SnGeO2 (P4/nmm); PBE0@PBE; calculated min. direct gap: 2.150 eV
lanthanum orthotantalate (LaTaO₄) (#115); DFT-LDA; calculated min. direct gap: 2.459 eV